First-principles data

detailed balance with unit sticking on optB88-vdW//rev-vdW-DF2 gives Al(iPr-amd)(C2H5)2 adsorbed on Al-terminated NiAl(100) (iPr-amd: N,N'-diisopropylacetamidinate) (remark: the same calculation in rev-vdW-DF2 missed its lab check on binding energies; a bond is so stretched that an adsorbate may be little more than its pieces) a log10 of the desorption rate constant in s⁻¹ at 200 °C of -2.2, a log10 of the desorption rate constant in s⁻¹ at 300 °C of 2.1 and a log10 of the desorption rate constant in s⁻¹ at 400 °C of 5.1.